Formula & System & Method & Remark & Result \\
\hline
Pca2_1 HfO₂ (001) slab in vacuum (12 cation layers) & polar axis c, with 1 × (OH⁻ added on the positive face and H⁺ added on the negative face) per 26 Å² cell & r2SCAN on r2SCAN+rVV10 geometries & not checked against measurements & surface energy (mean of both faces, relative to the crystal and free H2O at 0 K) 1.38 J/m²; energy relative to the bulk monoclinic (P21/c) phase and free H2O at 0 K 249.5 meV per cation; energy of the crystal that it was cut from relative to the bulk monoclinic (P21/c) phase 61.7 meV per cation \\
T-phase (P42/nmc) ZrO₂ (100) film with 8 layers of metal ions and vacuum on both sides & indexed on a 3.6 × 3.6 × 5.2 Å cell, with 1 × (O added as a peroxide) on each face per 37 Å² cell & one-shot HSE06 on r2SCAN+rVV10 orbitals and geometries & not checked against measurements; it may have no barrier to the lower form; only metastable & surface energy (mean of both faces, relative to the crystal and free O2 at 0 K) 1.60 J/m²; energy relative to the bulk monoclinic (P21/c) phase and free O2 at 0 K 564.2 meV per cation \\